| compound | symmetry | system | functional | remark | result |
|---|---|---|---|---|---|
| vacancy-compensated Ca-doped Pca2₁ HfO$_2$, Ca on 3.12% of cation sites and vacancies on 1.56% of O sites | - | film orientation (001), +2% biaxial strain, Hf$_{31}$CaO$_{63}$ simulation cell, one quasi-random structure | r2SCAN+rVV10 | - | volume per cation site 34.23 Å³; mean polar displacement of the anions from their fluorite sites 0.255 Å; mean in-plane stress (positive if tensile) 8.4 GPa |
| dissociation of adsorbed HCO into adsorbed CO and H on Mo(110) | - | - | rev-vdW-DF2 | not checked against measurements | reaction energy (each species adsorbed separately) -0.12 eV |
| Be-doped GaAs (F-43m, 8.1×10²⁰ cm⁻³, 3.7% of Ga sites substituted) | - | periodic dopants in charge state q = 0, undoped lattice parameters from r2SCAN | r²SCAN | not checked against measurements | change from spin-orbit coupling in the Fermi level's depth in the band (undoped host with as many holes in rigid bands) 0.097 eV |
| TiSi$_2$ | Fddd | substitutional Re on the Ti site, axes labelled so that c > b > a | r²SCAN | - | relaxation volume (192-site supercell) -5.8 Å³; distance from the defect atom to the nearest Si atom 2.54 Å; Bader charge of the Re defect atom -0.60 e |
| the reaction COOH* → CO2* + H* on Al/Sc-terminated Al3Sc(111) | - | - | optB88-vdW//rev-vdW-DF2 | not checked against measurements | reaction energy (each species adsorbed separately) -0.96 eV |
| a-In–Ga–Zn–O with cation ratio In:Ga:Zn = 4:1:1 | - | O atom (neighbours Ga at 1.85 Å (which has 4 O), In at 2.15 Å (6 O), In at 2.20 Å (5 O), In at 2.54 Å (6 O)), undefected host, quenched structure no. 1, broadening width 1 eV, energies corrected to reproduce the experimental peak in ZnO | r2SCAN with half a core hole | such values missed their lab check; a learned potential made the glass | onset of the O K-edge absorption (where the cross-section reaches 0.25 Mb) 531.64 eV; centroid of the O K-edge absorption (over 528 to 548 eV) 538.63 eV; peak energy of the O K-edge absorption (1st of 2 peaks) 533.4 eV; peak energy of the O K-edge absorption (2nd of 2 peaks) 539.2 eV |
| amorphous Ga2O3 | - | O atom (bonded to 4 Ga at 1.98 to 2.15 Å), defect-free, quenched sample 2 | r2SCAN with semicore states | such values missed their lab check; a learned potential made the glass; the sign means little, as η is near 1 | quadrupole coupling C_Q of ¹⁷O 2.65 MHz |
| a-InGaZnO$_4$ containing one V_O | - | 4 sites averaged, 2 In and 2 Zn around the O site, E$_F$ at the conduction band minimum, chemical potential referenced to ½O$_2$ | HSE06 | a learned potential made the glass; not checked against measurements | formation energy (charge +2) 3.00 eV |
| gas-phase reaction SiH3(NiPr2) → SiH4 + iPrN=CMe2 | - | - | PBE0-D3(BJ) | - | magnitude of the transition state's imaginary frequency 702 cm-1; C-H distance in the transition state (breaking bond) 1.992 Å; Si-N distance in the transition state (breaking bond) 1.858 Å; Si-H distance in the transition state (forming bond) 1.696 Å |
| Cl-covered cubic TaN(100) at a coverage of 20.8 Cl atoms/nm², starting from the clean surface | - | 0.77 nm² supercell | rev-vdW-DF2//r2SCAN+rVV10 | a rebuilt layer, which a real surface needn't reach; r2SCAN+rVV10's magnetism here may be an artefact; the slab may be too thin; the starting surface has a lower form | work function 5.94 eV; change in work function from the unmodified surface 2.43 eV |
| Hf$_2$Pd | Fd$\bar{3}$m | r2SCAN-optimized geometry | r2SCAN + spin-orbit coupling | it has a gap, or nearly one, in some functional, so may be no metal | ballistic conductance per area (across the (001) plane) 0.278 ×10¹⁵ S/m²; ballistic conductance per area (across the (110) plane) 0.267 ×10¹⁵ S/m²; ballistic conductance per area (across the (111) plane) 0.270 ×10¹⁵ S/m² |
| the gas-phase protolysis RhH(CO)4 + HCOOH → Rh(HCOO)(CO)4 + H2 | - | - | ωB97X-D3(BJ) | - | Rh-O distance (new bond in the first product) 2.04 Å; Rh-O Mayer bond order (new bond in the first product) 0.62; Hirshfeld charge on the Rh in the first product 0.27 e; H-H distance (new bond in the second product) 0.76 Å; H-H Mayer bond order (new bond in the second product) 1.00 |